Calculated properties

Q: What does HISS+SOC give for a (110)-oriented surface of orthorhombic MgLaNiAl in No. 36 (d_slab = 4.0 Å)?
A: The theoretical band gap is 0.00 eV.

Q: What does GGA-PBEsol give for a (110)-oriented surface of tetragonal NbNi4Al5 in No. 123 (d_slab = 8.1 Å)?
A: The workfunction is 4.62 eV.

Task: estimate the DFT-LDA result for a (001)-oriented surface of gallium-III in No. 139 (d_slab = 11.2 Å).
Answer: surface formation energy 0.58 J m-2
Experimentally, Ga (Cmce) has a mean surface energy of 0.77 J/m² (293 K).

Q: What does r²SCAN give for a (100)-oriented surface of monoclinic Fe10Si in No. 12 (d_slab = 14.9 Å)?
A: The electronic density of states near the Fermi level (within about 0.2 eV) is 0.604 states/eV per atom, the spin polarization near the Fermi level is -40.78 % and the maximum atom-resolved spin moment is 3.163 Bohr magnetons.

Q: What does HSE give for tetragonal Co3Cu4Al7 in No. 123 (remark: doubtful)?
A: The formation energy from the elements is -0.37 eV atom⁻¹.

Q: What does SevenNet-l3i5 (machine-learned potential) give for a neutral Cu vacancy (next to 8 Cu, 2 Pd and 2 Pt) in PtPdCu6 in P4/mmm (32-atom cell, from the pure elements)?
A: The E_f is 1.12 eV.

Q: What does PET-MAD-S 1.6 (machine-learned potential) give for Ta incorporated on the Hf sublattice in full-Heusler HfNi2Sn in No. 225 (1-in-8 replacement)?
A: The substitution energy E_sub is 1.14 eV.

Task: estimate the r²SCAN+SOC result for a (11-20)-oriented surface of hexagonal Zr4SiC2P in No. 187 (d_slab = 5.0 Å).
Answer: workfunction 3.39 eV

Task: estimate the MACE-MPA-0 (machine-learned potential) result for the (10-10) surface of TaRuCo in P63/mmc (3.6 Å film).
Answer: surface formation energy 2.79 J m-2

Q: What does GGA-PBEsol give for a (010)-oriented surface of monoclinic Ag2AuGaF6 in No. 12 (d_slab = 12.8 Å)?
A: The ionization potential is 6.43 eV.

Q: What does BEEF-vdW give for a neutral Cd-site vacancy in ilmenite cadmium metastannate in No. 148 (40 atoms/cell)?
A: The total spin magnetic moment of the cell is 2 Bohr magnetons and the maximum atom-resolved spin moment is 0.158 Bohr magnetons.

Task: estimate the HLE17 result for Co incorporated on the Hf sublattice in cotunnite hafnia (with 25% cobalt).
Answer: total spin magnetic moment of the cell 1.001 Bohr magnetons and maximum atom-resolved spin moment 1.495 Bohr magnetons